Computed values

Compound & Case & Method & Remark & Result \\
\hline
amorphous gallium-zinc oxide (2:1 Ga:Zn) & Ga atom (bonded to 4 O; 3.31 Å from the defect) at an O vacancy holding one H (charge -1; as H on metal; the missing O was bonded to 3 Ga; nearest metals Ga at 1.9 Å, Ga at 1.9 Å, Ga at 2.3 Å, Zn at 3.2 Å and Ga at 3.3 Å) & DFT (r2SCAN) & such values missed their lab check; a learned potential made the glass; metals trap two of the electrons, and in HSE06 such forms are almost never as stable as charge +1 & ⁷¹Ga NMR quadrupolar coupling parameter C_Q -13.0 MHz; quadrupole asymmetry parameter η 0.42 \\
amorphous form of Ga$_{2}$O$_{3}$ & Ga atom (neighbours O at 1.82, 1.84, 1.89 and 2.02 Å; nearest metal Ga at 2.77 Å; 2.45 Å from the defect) at an O vacancy (charge +2; the missing O was bonded to 3 Ga; nearest metals Ga at 2.4 Å, Ga at 2.4 Å, Ga at 3.0 Å, Ga at 3.2 Å and Ga at 3.5 Å) & HSE06 on r2SCAN geometries & such values missed their lab check; a learned potential made the glass; includes a lasting rearrangement of the glass & ⁷¹Ga NMR quadrupolar coupling parameter C_Q 50.6 MHz; quadrupole asymmetry parameter η 0.50 \\
amorphous InGaZnO4 of low density (5.53 g/cm³) & Ga atom (bonded to 4 O; 3.02 Å from the defect) at interstitial H (charge +1; as a hydroxyl; nearest metals In at 2.6 Å, In at 2.6 Å, Zn at 2.8 Å, Ga at 3.0 Å and Ga at 3.0 Å) & LAK on r2SCAN geometries & such values missed their lab check; a learned potential made the glass & ⁷¹Ga NMR quadrupolar coupling parameter C_Q 18.8 MHz \\
amorphous indium-gallium oxide (1:5 In:Ga) & Ga atom (with a share of the trapped electrons; neighbours O at 1.86, 1.88 and 1.91 Å; nearest metal Ga at 2.43 Å; 3.22 Å from the defect) at an O vacancy holding one H (charge -1; as H on metal; the missing O was bonded to 3 Ga; nearest metals Ga at 1.9 Å, Ga at 2.0 Å, Ga at 2.6 Å, Ga at 3.2 Å and Ga at 3.4 Å) & DFT (r2SCAN) & such values missed their lab check; a learned potential made the glass; metals trap two of the electrons, and in HSE06 such forms are almost never as stable as charge +1; the sign means little, as η is near 1 & ⁷¹Ga NMR quadrupolar coupling parameter C_Q -25.0 MHz; quadrupole asymmetry parameter η 0.99 \\
amorphous gallium-zinc oxide (1:1 Ga:Zn) & Ga atom (bonded to 4 O; 3.01 Å from the defect) at an O vacancy holding two H (charge 0; as two H on metals; the missing O was bonded to 2 Ga and 1 Zn; nearest metals Ga at 1.8 Å, Zn at 1.9 Å, Ga at 2.2 Å, Zn at 3.2 Å and Ga at 3.2 Å) & LAK on r2SCAN geometries & such values missed their lab check; a learned potential made the glass & ⁷¹Ga NMR quadrupolar coupling parameter C_Q 15.0 MHz \\
amorphous In-Ga oxide (In:Ga = 1:2) & Ga atom (bonded to 5 O; to 6 O without the defect; 2.47 Å from the defect) at an O vacancy (charge 0; the missing O was bonded to 2 In and 2 Ga; nearest metals Ga at 1.5 Å, In at 1.9 Å, In at 2.3 Å, Ga at 2.5 Å and Ga at 3.4 Å) & HSE06 on r2SCAN geometries & such values missed their lab check; a learned potential made the glass; the sign means little, as η is near 1 & ⁷¹Ga NMR quadrupolar coupling parameter C_Q -20.2 MHz \\
amorphous In-Ga oxide (In:Ga = 1:1) & Ga atom (bonded to 4 O; 3.24 Å from the defect) at interstitial H (charge -1; as H on metal; nearest metals In at 1.7 Å, In at 2.0 Å, Ga at 3.2 Å, Ga at 3.5 Å and In at 3.5 Å) & DFT (r2SCAN) & such values missed their lab check; a learned potential made the glass; usually not the lowest form at this charge; includes a lasting rearrangement of the glass & ⁷¹Ga NMR quadrupolar coupling parameter C_Q -9.4 MHz; quadrupole asymmetry parameter η 0.28 \\
amorphous In-Ga-Zn oxide (In:Ga:Zn = 1:4:1) & Ga atom (neighbours O at 1.89, 1.94, 1.94 and 2.20 Å; H at 1.57 Å; nearest metal Ga at 2.86 Å; 1.57 Å from the defect) at an O vacancy holding two H (charge 0; as two H on metals; the missing O was bonded to 1 In and 2 Ga; nearest metals Ga at 2.1 Å, Ga at 2.4 Å, In at 2.5 Å, Ga at 2.9 Å and Ga at 3.3 Å) & HSE06 on r2SCAN geometries & such values missed their lab check; a learned potential made the glass & ⁷¹Ga NMR quadrupolar coupling parameter C_Q 25.0 MHz; quadrupole asymmetry parameter η 0.28 \\
amorphous In-Ga-Zn oxide (In:Ga:Zn = 1:3:2) & Ga atom (bonded to 4 O at 1.80 to 1.89 Å) (the 2nd highest in coupling of 4 such), defect-free, quenched sample 4 & r2SCAN with semicore states & such values missed their lab check; a learned potential made the glass & ⁷¹Ga NMR quadrupolar coupling parameter C_Q -15.1 MHz \\
amorphous indium gallium zinc oxide with an atomic ratio of In:Ga:Zn = 2:2:1 & Ga atom (with a share of the trapped electrons; neighbours O at 1.83, 1.93 and 2.08 Å; nearest metal In at 2.61 Å; 4.43 Å from the defect) at interstitial H (charge -1; as a hydroxyl; nearest metals Ga at 2.3 Å, In at 2.6 Å, In at 2.7 Å, Ga at 2.7 Å and In at 2.9 Å) & LAK on r2SCAN geometries & such values missed their lab check; a learned potential made the glass; the structure isn't a minimum in HSE06; metals trap two of the electrons, and in HSE06 such forms are almost never as stable as charge +1; the sign means little, as η is near 1 & ⁷¹Ga NMR quadrupolar coupling parameter C_Q 32.7 MHz; quadrupole asymmetry parameter η 0.95 \\
amorphous indium gallium zinc oxide with an atomic ratio of In:Ga:Zn = 2:1:1 & Ga atom (neighbours O at 1.81, 1.90 and 1.96 Å; H at 1.62 Å; nearest metal In at 2.99 Å; 1.62 Å from the defect) at an O vacancy holding one H (charge +1; as H on metal; the missing O was bonded to 1 In and 2 Ga; nearest metals Ga at 1.8 Å, In at 2.0 Å, Ga at 2.7 Å, Zn at 3.2 Å and In at 3.3 Å) & DFT (r2SCAN) & such values missed their lab check; a learned potential made the glass & ⁷¹Ga NMR quadrupolar coupling parameter C_Q -26.8 MHz; quadrupole asymmetry parameter η 0.51 \\
amorphous gallium-zinc oxide (5:1 Ga:Zn) & Ga atom (bonded to 4 O at 1.81 to 1.96 Å), pristine structure from quench run 1 & r2SCAN with semicore states & such values missed their lab check; a learned potential made the glass & ⁷¹Ga NMR quadrupolar coupling parameter C_Q 18.2 MHz \\
amorphous In-Ga-Zn oxide (In:Ga:Zn = 2:1:3) & Ga atom (bonded to 5 O; to 4 O without the defect; 3.25 Å from the defect) at interstitial H (charge +1; as a hydroxyl; nearest metals Zn at 2.5 Å, Zn at 2.5 Å, In at 2.7 Å, Zn at 2.7 Å and In at 3.0 Å) & DFT (r2SCAN) & such values missed their lab check; a learned potential made the glass; the sign means little, as η is near 1 & ⁷¹Ga NMR quadrupolar coupling parameter C_Q 12.4 MHz; quadrupole asymmetry parameter η 0.97 \\
amorphous indium gallium zinc oxide with an atomic ratio of In:Ga:Zn = 5:1:6 & Ga atom (bonded to 4 O; 3.94 Å from the defect) at an O vacancy (charge +2; the missing O was bonded to 2 In and 1 Ga; nearest metals In at 2.2 Å, Ga at 2.5 Å, Zn at 3.2 Å, Zn at 3.3 Å and In at 3.3 Å) & LAK on r2SCAN geometries & such values missed their lab check; a learned potential made the glass; includes a lasting rearrangement of the glass & ⁷¹Ga NMR quadrupolar coupling parameter C_Q 12.0 MHz \\
amorphous indium gallium zinc oxide with an atomic ratio of In:Ga:Zn = 3:2:1 & Ga atom (with a share of the trapped electrons; neighbours O at 1.85, 1.89 and 1.92 Å; nearest metal In at 2.69 Å; 1.4 Å from the defect) at an O vacancy (charge 0; the missing O was bonded to 3 In and 1 Ga; nearest metals Ga at 1.4 Å, In at 1.8 Å, In at 2.3 Å, In at 2.9 Å and Ga at 3.7 Å) & LAK on r2SCAN geometries & such values missed their lab check; a learned potential made the glass; the structure isn't a minimum in HSE06 & ⁷¹Ga NMR quadrupolar coupling parameter C_Q -15.7 MHz; quadrupole asymmetry parameter η 0.46 \\
amorphous indium gallium zinc oxide with an atomic ratio of In:Ga:Zn = 1:2:1 & Ga atom (bonded to 4 O; 3.29 Å from the defect) at interstitial H (charge -1; as H on metal; nearest metals Zn at 1.7 Å, Ga at 1.9 Å, Ga at 2.5 Å, Ga at 2.8 Å and Zn at 3.1 Å) & DFT (r2SCAN) & such values missed their lab check; a learned potential made the glass; usually not the lowest form at this charge; includes a lasting rearrangement of the glass & ⁷¹Ga NMR quadrupolar coupling parameter C_Q -11.5 MHz; quadrupole asymmetry parameter η 0.78 \\
amorphous indium gallium zinc oxide with an atomic ratio of In:Ga:Zn = 1:3:6 & Ga atom (bonded to 5 O at 1.83 to 2.05 Å), pristine structure from quench run 4 & r2SCAN with semicore states & such values missed their lab check; a learned potential made the glass; the sign means little, as η is near 1 & ⁷¹Ga NMR quadrupolar coupling parameter C_Q 17.6 MHz \\
amorphous indium gallium zinc oxide with an atomic ratio of In:Ga:Zn = 2:1:2 & Ga atom (bonded to 4 O at 1.83 to 1.91 Å), pristine structure from quench run 1 & r2SCAN with semicore states & such values missed their lab check; a learned potential made the glass; the sign means little, as η is near 1 & ⁷¹Ga NMR quadrupolar coupling parameter C_Q -16.0 MHz \\
amorphous gallium-zinc oxide (1:2 Ga:Zn) & Ga atom (bonded to 4 O; 3.35 Å from the defect) at interstitial H (charge +1; as a hydroxyl; nearest metals Zn at 2.5 Å, Zn at 2.5 Å, Zn at 2.7 Å, Zn at 2.9 Å and Zn at 3.2 Å) & HSE06 on r2SCAN geometries & such values missed their lab check; a learned potential made the glass; includes a lasting rearrangement of the glass & ⁷¹Ga NMR quadrupolar coupling parameter C_Q -5.5 MHz \\
amorphous indium-gallium oxide (3:1 In:Ga) & Ga atom (bonded to 5 O at 1.92 to 2.10 Å), pristine structure from quench run 4 & r2SCAN with semicore states & such values missed their lab check; a learned potential made the glass & ⁷¹Ga NMR quadrupolar coupling parameter C_Q 12.5 MHz \\
amorphous indium gallium zinc oxide with an atomic ratio of In:Ga:Zn = 1:1:4 & Ga atom (bonded to 4 O; 3.00 Å from the defect) at an O vacancy holding one H (charge +1; as H on metal; the missing O was bonded to 1 In and 2 Zn; nearest metals Zn at 1.8 Å, In at 2.0 Å, Zn at 3.0 Å, Zn at 3.1 Å and Ga at 3.1 Å) & HSE06 on r2SCAN geometries & such values missed their lab check; a learned potential made the glass & ⁷¹Ga NMR quadrupolar coupling parameter C_Q 22.5 MHz \\
amorphous indium gallium zinc oxide with an atomic ratio of In:Ga:Zn = 3:1:2 & Ga atom (bonded to 4 O; 3.05 Å from the defect) at interstitial H (charge -1; as H on metal; nearest metals Ga at 1.7 Å, In at 1.9 Å, Zn at 2.2 Å, Ga at 3.0 Å and In at 3.4 Å) & LAK on r2SCAN geometries & such values missed their lab check; a learned potential made the glass; the structure isn't a minimum in HSE06; usually not the lowest form at this charge & ⁷¹Ga NMR quadrupolar coupling parameter C_Q 17.8 MHz \\
amorphous In-Ga-Zn oxide (In:Ga:Zn = 5:1:3) & Ga atom (bonded to 4 O at 1.79 to 1.93 Å), defect-free, quenched sample 4 & HSE06 on r2SCAN geometries & such values missed their lab check; a learned potential made the glass & ⁷¹Ga NMR quadrupolar coupling parameter C_Q -21.5 MHz \\
amorphous indium-gallium oxide (2:1 In:Ga) & Ga atom (bonded to 5 O at 1.86 to 2.30 Å), pristine structure from quench run 1 & r2SCAN with semicore states & such values missed their lab check; a learned potential made the glass & ⁷¹Ga NMR quadrupolar coupling parameter C_Q -24.2 MHz \\